orthorhombic KRh3O6 (0 0 1) surface (Cmcm), sites: 1 by RPA, on RPBE's structures (remark: relaxed again to a volume 8% larger than its try's) => adsorption energy ΔE_ads of O at the random-phase approximation (RPA) level 3.03 eV, RPA adsorption energy of OOH 3.60 eV, E_ads(O) − E_ads(OOH) (RPA) -0.57 eV
tetragonal NiRhAs (1 1 1) surface (P4/nmm), sites: 1 by RPA, on RPBE's structures => adsorption energy ΔE_ads of O at the random-phase approximation (RPA) level 0.59 eV, RPA adsorption energy of OH -0.13 eV, E_ads(O) − E_ads(OH) (RPA) 0.72 eV